Simulation summary

DFT-PBEsol run on tetragonal Ca1 Mn1 Pb1 (P4/nmm) (remark: not the ground state) finished: electronic DOS in a window of about ±0.2 eV centered on the Fermi energy = 0.840 states/eV per atom, DOS spin polarization near E_F = -33.88 %, maximum site-projected spin moment = 3.620 μ_B
optB88-vdW run on cubic Al2 Ir1 Li1 (Fm-3m) finished: electronic DOS in a window of about ±0.2 eV centered on the Fermi energy = 0.391 states/eV per atom, average band velocity magnitude at E_F = 7.774 10⁵ m/s
WC run on cubic Ga1 Mn1 Pt2 (Fm-3m) finished: electronic DOS in a window of about ±0.2 eV centered on the Fermi energy = 0.513 states/eV per atom, average band velocity magnitude at E_F = 6.104 10⁵ m/s, DOS spin polarization near E_F = -17.44 %, maximum site-projected spin moment = 3.584 μ_B
DFT (r2SCAN) run on tetragonal C3 Hf1 Ti2 (I4/mmm) finished: electronic DOS in a window of about ±0.2 eV centered on the Fermi energy = 0.123 states/eV per atom
DFT (r2SCAN) run on fcc cadmium metal finished: electronic DOS in a window of about ±0.2 eV centered on the Fermi energy = 0.349 states/eV per atom
DFT (LDA) run on HfZr2C2N (P3m1) finished: electronic DOS in a window of about ±0.2 eV centered on the Fermi energy = 0.172 states/eV per atom
DFT-PBEsol run on orthorhombic C4 Mg3 Ru1 (Immm) finished: electronic DOS in a window of about ±0.2 eV centered on the Fermi energy = 0.381 states/eV per atom
PBEsol+SOC run on hexagonal Ge2 Mo1 Ti1 (P-6m2), +1.6% biaxial strain in the (0001) plane finished: electronic DOS in a window of about ±0.2 eV centered on the Fermi energy = 0.669 states/eV per atom, average band velocity magnitude at E_F = 3.442 10⁵ m/s
DFT-PBEsol run on Ti2MoN3 (P-3m1), at 1.5 GPa finished: electronic DOS in a window of about ±0.2 eV centered on the Fermi energy = 0.500 states/eV per atom
WC run on monoclinic Fe1 Pd3 (C2/m), on the lattice of Ni3Fe finished: electronic DOS in a window of about ±0.2 eV centered on the Fermi energy = 1.010 states/eV per atom, average band velocity magnitude at E_F = 3.636 10⁵ m/s, DOS spin polarization near E_F = -1.92 %, maximum site-projected spin moment = 2.477 μ_B; vs lab value: unstrained Fe1 Pd3 (Cu3Au (L1_2) type, ordered, Pm-3m): ordered moment 3 μB (for Fe, extrapolated to 0 K, neutron diffraction and magnetization)
DFT-PBE run on hexagonal Ga1 P1 V1 (P-62m) finished: electronic DOS in a window of about ±0.2 eV centered on the Fermi energy = 0.716 states/eV per atom
DFT (r2SCAN) run on hexagonal Mo1 N2 Nb1 (P-6m2), at 10 GPa finished: electronic DOS in a window of about ±0.2 eV centered on the Fermi energy = 0.366 states/eV per atom
DFT (r2SCAN) run on trigonal Al2 C1 Ge1 Mg1 (P3m1), at 6 GPa finished: electronic DOS in a window of about ±0.2 eV centered on the Fermi energy = 0.120 states/eV per atom
DFT-PBE run on CrN (P63/mmc) (remark: doubtful) finished: electronic DOS in a window of about ±0.2 eV centered on the Fermi energy = 0.747 states/eV per atom, average band velocity magnitude at E_F = 3.461 10⁵ m/s
PW91 run on tetragonal B4 Co1 Fe1 Mo4 (P4/m), +2% biaxial strain in the (110) plane finished: electronic DOS in a window of about ±0.2 eV centered on the Fermi energy = 0.576 states/eV per atom, DOS spin polarization near E_F = -16.67 %, maximum site-projected spin moment = 1.878 μ_B
DFT-PBEsol run on hexagonal indium bismuthide (InBi) (P63/mmc) finished: electronic DOS in a window of about ±0.2 eV centered on the Fermi energy = 0.586 states/eV per atom, energy difference ΔE with respect to the P4/nmm phase = 85.77 meV per atom
DFT-PBEsol run on hexagonal Ge1 Hf1 Rh1 (P-62m), +2.25% biaxial strain in the (0001) plane, other dimensions held finished: electronic DOS in a window of about ±0.2 eV centered on the Fermi energy = 0.731 states/eV per atom, total energy per atom referenced to zero strain = 19.60 meV per atom, average in-plane normal stress (+ tensile, − compressive) = 8.511 GPa
AM05 run on orthorhombic Cl1 F2 N1 Ti2 (Pmmm) finished: electronic DOS in a window of about ±0.2 eV centered on the Fermi energy = 0.421 states/eV per atom
DFT (r2SCAN) run on SnSi3C2Ge2 (Cmm2), at 5 GPa finished: electronic DOS in a window of about ±0.2 eV centered on the Fermi energy = 0.190 states/eV per atom
DFT (LDA) run on orthorhombic Ge1 Ni1 Pd1 Si1 (Pmc21), -1% biaxial strain in the (001) plane finished: electronic DOS in a window of about ±0.2 eV centered on the Fermi energy = 0.288 states/eV per atom
DFT (LDA) run on S6 V2 W1, 2D sheet, on the lattice of WMo2S6 finished: electronic DOS in a window of about ±0.2 eV centered on the Fermi energy = 0.538 states/eV per atom, maximum site-projected spin moment = 0.000 μ_B
PBE+D4 run on cubic cesium (Cs) (Im-3m) finished: electronic DOS in a window of about ±0.2 eV centered on the Fermi energy = 1.277 states/eV per atom, average band velocity magnitude at E_F = 5.373 10⁵ m/s
DFT-PBE run on hcp Cr (P63/mmc) finished: electronic DOS in a window of about ±0.2 eV centered on the Fermi energy = 1.557 states/eV per atom, average band velocity magnitude at E_F = 3.149 10⁵ m/s
DFT-PBE run on trigonal Bi2 Ga3 Sb1 (P3m1), on the lattice of In3SbBi2 finished: electronic DOS in a window of about ±0.2 eV centered on the Fermi energy = 0.164 states/eV per atom